Calculations on a free-standing Hf0.5Zr0.5O2 slab (parent phase: polar orthorhombic Pca21, orientation: (111), cation layers: 5) (polarized along c, alternating planes of hafnium and zirconium, 2 oxygen per 45 Å² of each face exchanged for 2 fluorine apiece) with LDA on r2SCAN+rVV10 geometries (remark: not checked against measurements) yield a polymorph energy of the bulk from which the slab was cut, measured from the monoclinic (P21/c) bulk of 43.3 meV per cation and a vacuum level offset ΔE_vac (positive polar face minus negative polar face) of -2.88 eV.
Calculations on a free-standing ZrO2 slab (parent phase: polar orthorhombic Pca21, orientation: (011), cation layers: 8) (polar axis along c, 2 O per surface replaced by 2 F each, per 38 Å² cell) with one-shot HSE06 on r2SCAN+rVV10 orbitals and geometries (remark: not checked against measurements) yield a polymorph energy of the bulk from which the slab was cut, measured from the monoclinic (P21/c) bulk of 62.4 meV per cation.
With r2SCAN+rVV10, we obtain for a free-standing HfO2 slab (parent phase: tetragonal P42/nmc, orientation: (100), cation layers: 4) (indices defined for lattice constants 3.6, 3.6, 5.2 Å, nothing adsorbed) (remark: not checked against measurements) a polymorph energy of the bulk from which the slab was cut, measured from the monoclinic (P21/c) bulk of 127.8 meV per cation.